First-principles data

bare Ir(111), surface Ir atom (bonded to 9 Ir, and to Co of the adsorbate; level with the adsorbate-free surface's top heavy atom; one of 2 alike) beside intact adsorbed CoCp2, coverage 0.98 per nm² | RPBE ΔSCF on r2SCAN+rVV10 geometries (remark: its lab check passed, but had no case like this; partly dissociated, with a bond stretched by over 18%; may be in another magnetic state) | EB(Ir 4f7/2) (EF = 0, calibrated to one experimental line): 60.35 eV | Ir 4f7/2 core-level shift with respect to the substrate line: -0.46 eV